With r2SCAN+rVV10, we obtain for C4P2F12 (space group P-1) a total magnetic moment per atom of 0.0 Bohr magnetons per atom. Calculations on Ag3Pd2Y3(114) (space group Cmcm) with r2SCAN+rVV10 yield a vacuum work function of 3.6 eV.